First-principles data

| Crystal | Space group | System | Functional | Computed band gap E$_g$ [eV] |
|---|---|---|---|---|
| HfZnN$_2$(10$\bar{1}$0) slab | R$\bar{3}$m | 9.5 Å thick | HSE06 hybrid DFT | 0.00 |
| SiSn | I2$_1$3 | - | DFT-LDA | 0.00 |
| NiHfSc(001) slab | Pnma | 15.3 Å thick | HSE06 hybrid DFT | 0.00 |
| AlGa$_2$AsSe$_3$(010) slab | Cm | 3.9 Å thick | MGGAC | 3.41 |
| CdCu$_2$SiS$_2$Se$_2$(110) slab | Fmm2 | 13.9 Å thick | HISS | 1.88 |
| AuAg$_2$Pd$_5$ | Cmmm | - | DFT (PBEsol) | 0.00 |
| PdMoTiHf(110) slab | P4mm | 6.8 Å thick | HSE06 hybrid DFT | 0.00 |
| TaTiNbMo5 | Fmm2 | - | HSE06 hybrid DFT | 0.00 |
| RuAl8 | - | (100) film, about 13 Å thick ({110} on the underlying cubic axes), with Ti for the outermost Al | HSE06 hybrid DFT | 0.00 |
| Mo$_{11}$Ti(010) slab | Cmmm | 19.9 Å thick | HSE06 hybrid DFT | 0.00 |
| CsVCl6 | C2/m | (010) surface, 6.9 Å film | HSE06 hybrid DFT | 2.13 |
| Mg4IrRhGe2 | P-6m2 | (11-20) surface, 8.5 Å film | HSE06 hybrid DFT | 0.00 |